First-principles data

In-Ga-O in the amorphous phase (In:Ga at. ratio 2:1), O atom (bonded to 2 In and 1 Ga; 3.15 Å from the defect) at interstitial H (charge -1; as H on metal; nearest metals In at 1.8 Å, In at 2.0 Å, In at 2.1 Å, Ga at 3.2 Å and In at 3.5 Å) | DFT (r2SCAN) (remark: not checked against measurements; a learned potential made the glass; usually not the lowest form at this charge; without the cell's charged background, about 0.2 eV higher per unit of positive charge; with the core hole its sign may differ) | O 1s BE shift (initial state only) vs. mean O BE of the defect-free film -0.44 eV | change in the atom's initial-state O 1s binding energy on introducing the defect -0.09 eV
alpha-quartz SiO2 (P3_221), C(O)–Ge(Si), in its lowest form at each charge | hybrid DFT (HSE06) (remark: not checked against measurements) | lowest eigenvalue of the elastic dipole tensor in charge state -2, with the Fermi level at the VBM (positive for lattice expansion) -2.8 eV | intermediate principal component of the defect elastic dipole in charge state -2, Fermi energy at the valence-band maximum, positive for a defect that expands the host 1.7 eV | highest elastic dipole principal value for the defect with charge -2, Fermi level at the top of the valence band (expansion positive) 6.0 eV
InGaZnO4, recoiling O atom, layered, Ga/Zn-ordered structure, axes b < a < c, bonded to 3 In and 1 Zn, 182-atom cell at 0 K, kicked along [0.54 -0.85 1], 38° from pointing at a bonded neighbour, on a line that passes 0.7 Å from the O atom 4.7 Å ahead | r2SCAN molecular dynamics | maximum excursion d_max of the primary knock-on atom (PKA) following a recoil of 11.9 eV 2.08 Å | maximum excursion d_max of the primary knock-on atom (PKA) following a recoil of 14.3 eV 2.54 Å | maximum excursion d_max of the primary knock-on atom (PKA) following a recoil of 17.2 eV 3.12 Å | maximum excursion d_max of the primary knock-on atom (PKA) following a recoil of 20.6 eV 5.27 Å
OH adsorbed on Si-terminated HfSi(210) (axes b < c < a) | rev-vdW-DF2 | minimum adsorbate–surface O–Hf distance 1.92 Å | O–H bond distance in the adsorbate 0.96 Å
added Ir atom in a-SiCN:H (H content 21 at.%), charge +1, Fermi level at mid-gap, mean over cells' lowest sites | PBEsol on r2SCAN geometries (remark: not checked against measurements; the glass is a bond-switching model; the guest binds to a flaw of the glass in some cells) | solution energy referenced to bulk Ir -0.27 eV | solution energy relative to a free Ir atom -8.64 eV
structural model 3 of SiO2 on (001)-oriented Si, Si atom (bonded to 1 H at 1.49 Å and 3 Si at 2.27 to 2.36 Å; bonded to the added H; 2.0 Å into the Si from the interface) at a Si vacancy with added H (charge +1; 3.1 Å into the Si from the interface) in a stack | PBEsol ΔSCF on HSE06 geometries (remark: atoms' shifts narrowly missed their lab check; one small model of the interface; atoms move off their sites; the frozen core made Si's shifts 12% too large in test molecules) | Si 2p CLS vs. the same atom with the defect absent 0.13 eV | initial-state term of ΔE_B(Si 2p) relative to the same atom in the defect-free model 0.00 eV | final-state (screening) contribution to the Si 2p binding energy shift relative to the same atom in the defect-free structure 0.13 eV
clean c-TaN(100) substrate, distorted, after SiI4 adsorption, coverage 0.65 per nm², intact | r2SCAN+rVV10 (remark: partly dissociated, with a bond stretched by over 18%; the thin slab distorts; the surface is metastable, as it has a lower form; at best metastable, as a reacted form is lower in r2SCAN+rVV10) | net Bader charge of the adsorbate -0.86 e | work function change upon adsorption 0.99 eV
amorphous mixed oxide of indium, gallium and zinc in the atomic proportions 1:3:2, Zn atom (bonded to 4 O; 2.38 Å from the defect) at interstitial H (charge -1; as a hydroxyl; nearest metals Zn at 2.4 Å, Zn at 2.4 Å, Zn at 2.4 Å, Ga at 2.6 Å and In at 2.7 Å) | HSE06 on r2SCAN geometries (remark: such values missed their lab check; a learned potential made the glass; metals trap two of the electrons, and in HSE06 such forms are almost never as stable as charge +1; includes a lasting rearrangement of the glass) | ⁶⁷Zn NMR quadrupolar coupling parameter C_Q -26.3 MHz